Computed values

[r2SCAN molecular dynamics] initially bare Al(111), then modified (added O: 7.3 per nm²), recoil ejection of Al from the surface, kick along the outward normal to the Al atom, which has 8 Al-Al and 2 Al-O bonds to the surface and lies 0.70 Å below the highest atom, 0.83 nm² cell at 0 K, one trajectory after a recoil of 7.078 eV: site-projected magnetic moment of the Al (atomic spheres) at 7.66 fs = 0.00 μB, site-projected magnetic moment of the Al (atomic spheres) at 15.56 fs = 0.00 μB, site-projected magnetic moment of the Al (atomic spheres) at 22.34 fs = 0.00 μB, site-projected magnetic moment of the Al (atomic spheres) at 31.13 fs = 0.00 μB, site-projected magnetic moment of the Al (atomic spheres) at 41.13 fs = 0.00 μB, site-projected magnetic moment of the Al (atomic spheres) at 50.77 fs = 0.00 μB